Simulation summary

When Cl impurity at the Σ5 (210)[001] symmetric tilt grain boundary in face-centered cubic Ir (most open Ir substitutional site, solute coverage 1/0.83 nm⁻²) is calculated with r2SCAN (remark: this method missed its lab check), the segregation energy from substitutional solution in bulk iridium (negative when the solute is bound) is -2.00 eV.